neutral B atom interacting with a neutral Ba atom in vacuum, zero of energy at infinitely separated atoms, lowest electronic state obtained; scalar-relativistic MP2 (remark: not checked against measurements); interaction energy (1.6 Å apart) 5.195 eV; interaction energy (1.8 Å apart) 1.931 eV; interaction energy (2 Å apart) 0.382 eV